Simulation summary

[PBE0-D3(BJ)/SMD//B3LYP-D4] the aqueous cleavage of the Hf-O bond of HfF3-OHf(OH)3 (a cluster model of HfO2) by HF2⁻, 3 further explicit waters, etchant at 1 mol/L, a path on which the metal first binds the new group (remark: this method missed its lab check; includes the metal's uptake of water; the metal may hold too few waters; forms with a further bridge, which can be much lower, were left out): Gibbs energy of the reactant complex relative to the separated reactants (25 °C) = -88.5 kJ/mol, Gibbs energy of the first transition state relative to the separated reactants (Hf-F forms and H transfer, 25 °C) = -59.8 kJ/mol, Gibbs energy of the first intermediate relative to the separated reactants (with the bond whole and a new group other than water on the metal, 25 °C) = -149.3 kJ/mol, Gibbs energy of the second transition state relative to the separated reactants (Hf-F forms and H transfer, 25 °C) = -104.9 kJ/mol, Gibbs energy of the second intermediate relative to the separated reactants (with the bond whole and a new group other than water on the metal, 25 °C) = -174.1 kJ/mol, Gibbs energy of the third transition state relative to the separated reactants (Hf-O breaks, 25 °C) = -114.1 kJ/mol
[DLPNO-CCSD(T)/CBS//B3LYP-D4 plus ωB97M-V/SMD solvation] aqueous Si–Si hydrolysis of the silicon model cluster SiH(SiH₃)₂–SiH₃, in water alone, 1 additional explicit solvent water, direct route with no adduct (remark: this method missed its lab check): Gibbs energy of the reactant complex relative to the separated reactants (25 °C) = 21.1 kJ/mol, Gibbs energy of the product complex relative to the separated reactants (25 °C) = -22.2 kJ/mol
[ωB97M-V/SMD//B3LYP-D4] HCl-mediated oxidation of the Ge-H linkage of cluster GeH₂(SiH₃)-H (SiGe model) by H₂O₂ in H2O, 1 mol dm⁻³ preassociated etchant, 3 further water molecules treated explicitly, oxidation in one elementary step (remark: this method missed its lab check): Gibbs energy of the reactant complex relative to the separated reactants (25 °C) = 27.8 kJ/mol, Gibbs energy of the product complex relative to the separated reactants (25 °C) = -348.9 kJ/mol
[ωB97M-V/C-PCM//B3LYP-D4] Si–O bond cleavage by HF in the low-k organosilicate cluster model Si(CH₃)(OH)₂-OSiH₃ in aqueous solution, explicit solvation by 2 further H2O, 1 mol dm⁻³ etchant, by an associative mechanism (remark: this method missed its lab check): Gibbs energy of the reactant complex relative to the separated reactants (25 °C) = 23.0 kJ/mol, Gibbs energy of the first transition state relative to the separated reactants (Si-F forms and 2 H transfers, 25 °C) = 81.2 kJ/mol, Gibbs energy of the first intermediate relative to the separated reactants (adduct, 25 °C) = 74.8 kJ/mol, Gibbs energy of the second transition state relative to the separated reactants (2 H transfers, 25 °C) = 77.2 kJ/mol, Gibbs energy of the second intermediate relative to the separated reactants (adduct, 25 °C) = 45.3 kJ/mol, Gibbs energy of the product complex relative to the separated reactants (25 °C) = 16.3 kJ/mol